Computed values

Hg4Zn4S5Se3 [Cm], +1% uniaxial strain along [100] / MACE-MPA-0 (machine-learned potential) / volume per atom: 24.9 Å³ per atom
AlInSb2 [R3m, No. 160], uniaxial strain ∥ [0001]: -1% / DFT (PBE) / unit-cell parameter a: 4.555 Å / cell length c: 22.05 Å / crystal density: 4.843 g/cc / average nearest-neighbor distance ⟨dNN⟩: 2.732 Å / minimum distance from In to its nearest neighbors: 2.820 Å / d_max from In to its first coordination shell: 2.853 Å